First-principles data

Task: estimate the GW (G0W0@r2SCAN) result for MoS2 (P-6m2, no. 187) (remark: doubtful).
Answer: optical extinction coefficient at a wavelength of 589 nm 0.085

Q: What does rev-vdW-DF2 give for MoTaS2Se2 (P-6m2, no. 187) (+0.8% biaxial strain parallel to (0001))?
A: The volume is 20 Å³/atom.

Q: What does DFT (r2SCAN) give for CuInSn2O6 (R3, no. 146) (-4.5% strain applied along the [0001] axis)?
A: The density of states N(E) averaged over approximately E_F ± 0.2 eV is 0.763 states/eV per atom, the strain-induced change in total energy is 10.14 meV/atom and the longitudinal stress in uniaxial tension (+) or compression (−) is -5.399 GPa.

Task: estimate the PET-OMAD-S (machine-learned potential) result for Ti2Ta5 (I4/mmm, no. 139) (-1.2% biaxial strain parallel to (100)).
Answer: volume 17 Å³/atom